First-principles data

cubic Hf2CaBaO6 (space group No. 225); vdW-DF-cx; electron effective mass 0.48 m_e
SnPbO2, 2D sheet; MS2; electron effective mass 0.51 m_e
rhombohedral PtCdBr6 (space group No. 166); PBE; electron effective mass 0.27 m_e
tetragonal VAlO4 (space group No. 119), (100) plane strained biaxially by +0.5%; PBE (remark: doubtful); electron effective mass 0.44 m_e
rhombohedral TiBaO3 (space group No. 160), (10-10) plane strained biaxially by +1.6%; WC; electron effective mass 0.79 m_e [observed: unstrained TiBaO3 (P4mm): electron mass 6.5 m_e]
monoclinic AgH4YO4 (space group No. 10); PBE+D3(BJ); electron effective mass 0.43 m_e
Y2PbTiO6 (space group R32); r2SCAN; electron effective mass 2.36 m_e
rhombohedral Cs6OCl4 (space group No. 167), [0001] axis strained by +2%, remaining dimensions unchanged; r2SCAN; electron effective mass 0.43 m_e
monoclinic Mo4S5Se3 (space group No. 8), (100) plane strained biaxially by -3.6%; mBJ (remark: doubtful); electron effective mass 0.49 m_e
trigonal Al2In3ScN6 (space group No. 156); PBEsol; electron effective mass 0.17 m_e
tetragonal TiZrO4 (space group No. 115), at 20 GPa; PBE (remark: doubtful); electron effective mass 0.95 m_e
rhombohedral Al2GaInO6 (space group No. 146), +2.4% biaxial strain in (0001), no Poisson relaxation; WC; electron effective mass 0.25 m_e
trigonal AlGaInN3 (space group No. 156); AM05; electron effective mass 0.14 m_e
rhombohedral ZnGaInO4 (space group No. 160), (0001) plane strained biaxially by -1.6%; PBE; electron effective mass 0.19 m_e [observed: unstrained ZnGaInO4 (amorphous): electron mass 0.34 m_e]
orthorhombic ZrCuKS3 (space group No. 63), (100) plane strained biaxially by -1%; PBE (remark: doubtful); electron effective mass 0.78 m_e
rhombohedral AlB3N2P2 (space group No. 160), at 6 GPa; GFN1-xTB (tight binding) (remark: doubtful: the gap is so narrow that the bands may be inverted); electron effective mass 0.32 m_e
monoclinic Hf2Zr3O10 (space group No. 12); SCAN; electron effective mass 0.92 m_e
trigonal Sc2Ge2S5 (space group No. 164); GLLB-SC; electron effective mass 0.41 m_e
Mn2SeSO8 (space group Amm2); r2SCAN; electron effective mass 0.54 m_e
triclinic BiSbAs2O10 (space group No. 2); PBE; electron effective mass 0.66 m_e
orthorhombic GeO2 (space group No. 70); PBEsol; electron effective mass 0.40 m_e
Li2NiH4 (space group I4/mmm); LDA; electron effective mass 0.40 m_e
monoclinic Sc4Y3N7 (space group No. 12), C2/m chemical order, 48% hetero-pairs; r2SCAN (remark: doubtful); electron effective mass 0.23 m_e
trigonal TiSiC2 (space group No. 156); LDA (remark: doubtful); electron effective mass 0.67 m_e